| Formula | Case | Method | Remark | Effective coordination number of K | Mean bond length of K [Å] | Effective coordination number of Hf | Mean bond length of Hf [Å] | Effective coordination number of Zr | Mean bond length of Zr [Å] |
|---|---|---|---|---|---|---|---|---|---|
| tetragonal (P42/nmc) Hf0.5Zr0.5O2 with K on 6.25% of the cation sites and compensating vacancies on 4.69% of the O sites | stress-free, one quasi-random Hf15Zr15K2O61 cell | r²SCAN+rVV10 | the tetragonal cell is distorted, and is tetragonal only on average | 6.9 | 2.568 | 6.5 | 2.126 | 6.6 | 2.146 |